Simulation summary

| formula | system | method | remark | result |
|---|---|---|---|---|
| amorphous In-Zn oxide (In:Zn = 2:1) | In atom (bonded to 4 O; 3.47 Å from the defect) at interstitial H (charge -1; as H on metal; nearest metals In at 1.8 Å, In at 1.8 Å, In at 3.2 Å, In at 3.5 Å and In at 3.6 Å) | LAK on r2SCAN geometries | such values missed their lab check, which had only other elements; a learned potential made the glass; usually not the lowest form at this charge; includes a lasting rearrangement of the glass | ¹¹⁵In NQCC (C_Q) 233 MHz |
| a-InGaZnO (In:Ga:Zn = 10:1:1) | In atom (neighbours O at 2.17, 2.20, 2.21, 2.29 and 2.31 Å; H at 1.81 Å; nearest metal In at 3.36 Å; 1.81 Å from the defect) at interstitial H (charge -1; as H on metal; nearest metals In at 1.8 Å, In at 2.6 Å, In at 2.9 Å, In at 3.0 Å and In at 3.1 Å) | LAK on r2SCAN geometries | such values missed their lab check, which had only other elements; a learned potential made the glass; the structure isn't a minimum in HSE06; usually not the lowest form at this charge | ¹¹⁵In NQCC (C_Q) -273 MHz; quadrupolar asymmetry 0.53 |
| amorphous ternary oxide containing indium and gallium in a mole ratio of 2 to 1 | In atom (with a share of the trapped electrons; neighbours O at 2.12, 2.19, 2.20 and 2.27 Å; nearest metal In at 2.77 Å; 3.79 Å from the defect) at interstitial H (charge -1; as a hydroxyl; nearest metals In at 2.4 Å, In at 2.5 Å, In at 2.5 Å, In at 2.6 Å and Ga at 3.0 Å) | LAK on r2SCAN geometries | such values missed their lab check, which had only other elements; a learned potential made the glass; metals trap two of the electrons, and in HSE06 such forms are almost never as stable as charge +1; includes a lasting rearrangement of the glass | ¹¹⁵In NQCC (C_Q) -215 MHz; quadrupolar asymmetry 0.12 |
| a-InGaZnO (In:Ga:Zn = 5:1:3) | In atom (with a share of the trapped electrons; neighbours O at 2.10, 2.17, 2.21 and 2.33 Å; nearest metal In at 2.90 Å; 1.83 Å from the defect) at an O vacancy with one H 2.5 Å away (charge -1; as H on metal; the missing O was bonded to 3 In and 1 Zn; the metals nearest to the vacant site are In at 1.6 Å, In at 1.8 Å, Zn at 2.7 Å, In at 2.7 Å and In at 3.3 Å) | LAK on r2SCAN geometries | such values missed their lab check, which had only other elements; a learned potential made the glass; metals trap two of the electrons, and in HSE06 such forms are almost never as stable as charge +1; the sign means little, as η is near 1 | ¹¹⁵In NQCC (C_Q) -165 MHz; quadrupolar asymmetry 0.89 |
| a-In2O3 | In atom (neighbours O at 2.12, 2.23, 2.24, 2.25, 2.45 and 2.52 Å; H at 1.91 Å; nearest metal In at 3.22 Å; 1.91 Å from the defect) at interstitial H (charge -1; as H on metal; nearest metals In at 1.9 Å, In at 2.0 Å, In at 2.8 Å, In at 3.3 Å and In at 3.6 Å) | HSE06 on r2SCAN geometries | such values missed their lab check, which had only other elements; a learned potential made the glass; usually not the lowest form at this charge | ¹¹⁵In NQCC (C_Q) 194 MHz; quadrupolar asymmetry 0.77 |
| amorphous In-Ga-Zn oxide (In:Ga:Zn = 1:3:6) | In atom (bonded to 5 O; 3.73 Å from the defect) at an O vacancy (charge +2; the missing O was bonded to 3 In and 1 Zn; nearest metals Zn at 2.4 Å, In at 2.4 Å, In at 2.5 Å, In at 2.7 Å and In at 2.9 Å) | LAK on r2SCAN geometries | such values missed their lab check, which had only other elements; a learned potential made the glass; includes a lasting rearrangement of the glass | ¹¹⁵In NQCC (C_Q) -177 MHz |
| a-InGaZnO (In:Ga:Zn = 3:1:1) | In atom (bonded to 6 O at 2.09 to 2.54 Å), non-defective cell, melt-quench realization 8 | LAK on r2SCAN geometries | such values missed their lab check, which had only other elements; a learned potential made the glass; the sign means little, as η is near 1 | ¹¹⁵In NQCC (C_Q) 182 MHz |
| amorphous ternary oxide containing indium and gallium in a mole ratio of 1 to 2 | In atom (neighbours O at 2.06, 2.18, 2.20, 2.20 and 2.31 Å; nearest metal Ga at 2.99 Å; 3.96 Å from the defect) at an O vacancy (charge +2; the missing O was bonded to 3 In and 1 Ga; nearest metals In at 2.3 Å, In at 2.3 Å, Ga at 2.5 Å, In at 2.9 Å and Ga at 3.6 Å) | LAK on r2SCAN geometries | such values missed their lab check, which had only other elements; a learned potential made the glass; includes a lasting rearrangement of the glass | ¹¹⁵In NQCC (C_Q) -257 MHz; quadrupolar asymmetry 0.40 |
| amorphous ternary oxide containing indium and gallium in a mole ratio of 3 to 1 | In atom (bonded to 6 O at 2.15 to 2.24 Å), non-defective cell, melt-quench realization 6 | LAK on r2SCAN geometries | such values missed their lab check, which had only other elements; a learned potential made the glass | ¹¹⁵In NQCC (C_Q) 134 MHz |
| a-InGaZnO (In:Ga:Zn = 2:1:3) | In atom (bonded to 6 O; 3.64 Å from the defect) at interstitial H (charge +1; as a hydroxyl; nearest metals In at 2.6 Å, Ga at 2.6 Å, In at 2.7 Å, In at 3.1 Å and In at 3.2 Å) | LAK on r2SCAN geometries | such values missed their lab check, which had only other elements; a learned potential made the glass; includes a lasting rearrangement of the glass | ¹¹⁵In NQCC (C_Q) 219 MHz |
| amorphous ternary oxide containing indium and gallium in a mole ratio of 1 to 1 | In atom (bonded to 5 O at 2.11 to 2.24 Å), non-defective cell, melt-quench realization 7 | LAK on r2SCAN geometries | such values missed their lab check, which had only other elements; a learned potential made the glass | ¹¹⁵In NQCC (C_Q) 234 MHz |
| InGaZnO4 (amorphous, quench rate = 270 K/ps) | In atom (bonded to 5 O; to 6 O without the defect; 2.60 Å from the defect) at an O vacancy with one H 4.6 Å away (charge +1; as H on metal; the missing O was bonded to 1 In and 3 Zn; the metals nearest to the vacant site are Zn at 1.9 Å, Zn at 2.3 Å, In at 2.6 Å, Zn at 2.9 Å and Ga at 3.2 Å) | r2SCAN meta-GGA | such values missed their lab check, which had only other elements; a learned potential made the glass; includes a lasting rearrangement of the glass | ¹¹⁵In NQCC (C_Q) 205 MHz; quadrupolar asymmetry 0.63 |
| amorphous ternary oxide containing indium and gallium in a mole ratio of 1 to 5 | In atom (bonded to 7 O; to 6 O without the defect; 3.41 Å from the defect) at an O vacancy with two H 3.9 and 4.1 Å away (charge 0; as two H on metals; the missing O was bonded to 3 Ga; the metals nearest to the vacant site are Ga at 2.1 Å, Ga at 2.1 Å, Ga at 2.8 Å, Ga at 2.9 Å and Ga at 2.9 Å) | LAK on r2SCAN geometries | such values missed their lab check, which had only other elements; a learned potential made the glass; includes a lasting rearrangement of the glass; the sign means little, as η is near 1 | ¹¹⁵In NQCC (C_Q) 181 MHz |
| amorphous In-Ga-Zn oxide (In:Ga:Zn = 1:1:2) | In atom (bonded to 4 O at 2.02 to 2.14 Å), defect-free, quenched sample 7 | LAK on r2SCAN geometries | such values missed their lab check, which had only other elements; a learned potential made the glass | ¹¹⁵In NQCC (C_Q) 222 MHz |
| a-InGaZnO (In:Ga:Zn = 2:1:2) | In atom (with a share of the trapped electrons; neighbours O at 2.14, 2.20 and 2.27 Å; nearest metal In at 2.84 Å; 3.62 Å from the defect) at interstitial H (charge -1; as a hydroxyl; nearest metals Zn at 2.5 Å, In at 2.7 Å, In at 2.8 Å, In at 3.0 Å and Zn at 3.1 Å) | LAK on r2SCAN geometries | such values missed their lab check, which had only other elements; a learned potential made the glass; metals trap two of the electrons, and in HSE06 such forms are almost never as stable as charge +1; includes a lasting rearrangement of the glass | ¹¹⁵In NQCC (C_Q) -322 MHz; quadrupolar asymmetry 0.63 |
| a-InGaZnO (In:Ga:Zn = 3:2:1) | In atom (bonded to 6 O; 3.88 Å from the defect) at interstitial H (charge -1; as H on metal; nearest metals Ga at 1.6 Å, In at 2.3 Å, Zn at 2.7 Å, In at 2.8 Å and In at 3.3 Å) | LAK on r2SCAN geometries | such values missed their lab check, which had only other elements; a learned potential made the glass; usually not the lowest form at this charge | ¹¹⁵In NQCC (C_Q) -292 MHz |
| amorphous ternary oxide containing indium and zinc in a mole ratio of 5 to 1 | In atom (bonded to 5 O; 3.81 Å from the defect) at an O vacancy with one H 2.3 Å away (charge -1; as H on metal; the missing O was bonded to 1 In and 2 Zn; the metals nearest to the vacant site are Zn at 1.5 Å, Zn at 1.6 Å, In at 1.8 Å, In at 3.0 Å and In at 3.7 Å) | HSE06 on r2SCAN geometries | such values missed their lab check, which had only other elements; a learned potential made the glass; it may ionize in a larger cell; metals trap two of the electrons, and in HSE06 such forms are almost never as stable as charge +1 | ¹¹⁵In NQCC (C_Q) 148 MHz |
| a-InGaZnO (In:Ga:Zn = 4:1:1) | In atom (bonded to 6 O; 3.23 Å from the defect) at an O vacancy with one H 3.7 Å away (charge -1; as H on metal; the missing O was bonded to 4 In; the metals nearest to the vacant site are Ga at 1.7 Å, In at 1.7 Å, In at 1.8 Å, In at 3.2 Å and Zn at 3.6 Å) | r2SCAN meta-GGA | such values missed their lab check, which had only other elements; a learned potential made the glass; it may ionize in a larger cell; metals trap two of the electrons, and in HSE06 such forms are almost never as stable as charge +1 | ¹¹⁵In NQCC (C_Q) -184 MHz; quadrupolar asymmetry 0.40 |
| a-InGaZnO (In:Ga:Zn = 2:3:1) | In atom (bonded to 5 O and 1 H; to 5 O without the defect; 2.00 Å from the defect) at an O vacancy with one H 5.5 Å away (charge +1; as H on metal; the missing O was bonded to 1 In and 2 Ga; the metals nearest to the vacant site are Ga at 1.8 Å, Ga at 2.1 Å, In at 2.3 Å, Ga at 2.8 Å and Ga at 3.3 Å) | r2SCAN meta-GGA | such values missed their lab check, which had only other elements; a learned potential made the glass | ¹¹⁵In NQCC (C_Q) 84 MHz; quadrupolar asymmetry 0.59 |
| a-InGaZnO (In:Ga:Zn = 1:4:1) | In atom (bonded to 5 O; 3.41 Å from the defect) at interstitial H (charge +1; as a hydroxyl; nearest metals Ga at 2.4 Å, In at 2.7 Å, Ga at 3.0 Å, Zn at 3.1 Å and Ga at 3.4 Å) | HSE06 on r2SCAN geometries | such values missed their lab check, which had only other elements; a learned potential made the glass | ¹¹⁵In NQCC (C_Q) 139 MHz |
| amorphous ternary oxide containing indium and zinc in a mole ratio of 1 to 2 | In atom (bonded to 6 O; 3.88 Å from the defect) at an O vacancy holding one H (charge -1; as H on metal; the missing O was bonded to 3 In and 2 Zn; nearest metals In at 1.8 Å, Zn at 2.1 Å, In at 2.3 Å, In at 2.8 Å and Zn at 2.9 Å) | LAK on r2SCAN geometries | such values missed their lab check, which had only other elements; a learned potential made the glass; it may ionize in a larger cell; metals trap two of the electrons, and in HSE06 such forms are almost never as stable as charge +1 | ¹¹⁵In NQCC (C_Q) -173 MHz |
| amorphous In-Ga-Zn oxide (In:Ga:Zn = 1:2:1) | In atom (bonded to 6 O; 3.04 Å from the defect) at interstitial H (charge +1; as a hydroxyl; nearest metals Ga at 2.4 Å, Ga at 2.5 Å, In at 2.6 Å, Ga at 2.7 Å and In at 3.0 Å) | r2SCAN meta-GGA | such values missed their lab check, which had only other elements; a learned potential made the glass | ¹¹⁵In NQCC (C_Q) 412 MHz; quadrupolar asymmetry 0.69 |